{"compound": "Mo7Nb3", "space_group": "C2/m, No. 12", "method": "PET-MAD-S 1.6 (machine-learned potential)", "formation energy [eV per atom]": -0.1}
{"compound": "CN4Si2", "space_group": "Aea2, No. 41", "system": "under uniaxial strain of +1% in the [010] direction", "method": "SevenNet-l3i5 (machine-learned potential)", "volume per atom [Å3/atom]": 13}
{"compound": "tetragonal Si3W5", "system": "-0.8% biaxial strain parallel to (110)", "method": "r2SCAN", "density of states within about 0.4 eV of the Fermi energy [states/eV per atom]": 0.518, "strain-induced change in total energy [meV per atom]": 3.101, "mean biaxial stress (tension positive) [GPa]": -4.456}
{"compound": "Al4Rh3Ru", "space_group": "P4/mmm, No. 123", "method": "LDA", "formation energy [eV per atom]": -1.0}
{"compound": "Cl4GaLi", "space_group": "I-4, No. 82", "system": "at 1 GPa", "method": "r2SCAN", "volume per atom [Å3/atom]": 24}
{"compound": "CuPd2Pt3", "space_group": "P-3m1, No. 164", "method": "PBEsol", "frequency of the lowest Γ-point optical mode (negative values denote imaginary frequencies) [cm^-1]": 38.82, "reflectance R at λ = 589 nm [%]": 72.91, "refractive index at a wavelength of 589 nm": 1.963, "k at 589 nm": 4.496, "refractive index at a wavelength of 193 nm": 1.372, "k at 193 nm": 1.444}
{"compound": "AuCdP", "space_group": "P6_3/mmc, No. 194", "system": "with the lattice vectors of CaAuP", "method": "HSE06", "calculated electronic band gap [eV]": 0.0}
{"compound": "IrMo12Rh3", "space_group": "Fm-3, No. 202", "method": "r2SCAN", "density ρ [g/cm^3]": 11.22, "average nearest-neighbor distance [Å]": 2.554, "lattice parameter a [Å]": 9.928, "mean distance d_avg of the 12 nearest atoms from the Rh site [Å]": 2.774}